Simulation summary

Compound, Symmetry, Case, Method, Result
Zr2PS2, R-3m, "N_S center, 1 in 14", r2SCAN+D3(BJ), lattice constant a 3.670 Å; lattice constant c 26.70 Å; mean distance from the doped site to its 3 nearest neighbours 2.064 Å; change in volume per atom -0.148 %
Hg2Cd2STe3, Cm, -, r2SCAN meta-GGA, lattice constant a 14.99 Å; lattice constant b 4.537 Å; lattice constant c 7.843 Å; density 6.587 g/cm³; mean distance to the nearest neighbour 2.695 Å; β of the conventional cell 100.3 °
GaMn, R-3m, "Mo_Mn center (site 1 of 3), 1 in 13", DFT (PBEsol), lattice constant a 12.50 Å; lattice constant c 7.604 Å; mean distance from the doped site to its 12 nearest neighbours 2.560 Å; change in volume per atom 2.709 %
Gd4Sb3, I-43d, "P substituting for Sb, 1 in 12", DFT (PBEsol), lattice constant a 9.126 Å; mean distance from the doped site to its 8 nearest neighbours 3.044 Å; change in volume per atom -1.768 %
MgSc2Ir, Fm-3m, "Hf substituting for Sc, 1 in 16", r2SCAN meta-GGA, lattice constant a 6.674 Å; mean distance from the doped site to its 8 nearest neighbours 2.858 Å; change in volume per atom 0.030 %
Cu4Rh3, I4/mmm, -, r2SCAN meta-GGA, lattice constant a 2.680 Å; lattice constant c 24.45 Å; density 10.64 g/cm³; mean distance to the nearest neighbour 2.543 Å; mean distance from Cu to its 12 nearest neighbours 2.593 Å
LiNa3Cs2As2, Pm, -, r2SCAN meta-GGA, lattice constant a 7.167 Å; lattice constant b 4.973 Å; lattice constant c 7.250 Å
BaAu2GaAl, Cmme, "Pt substituting for Au (5-fold site), 1 in 12", DFT (PBEsol), lattice constant a 6.554 Å; lattice constant b 6.519 Å; lattice constant c 10.30 Å; mean distance from the doped site to its 5 nearest neighbours 2.553 Å; change in volume per atom -0.534 %